Calculated properties

crystal & space group & method & linear specific heat coefficient [mJ/(mol K²)] \\
\hline
A15 OsMo$_3$ & Pm$\bar{3}$n, cubic & PBEsol with the coupling to phonons & 21.07 \\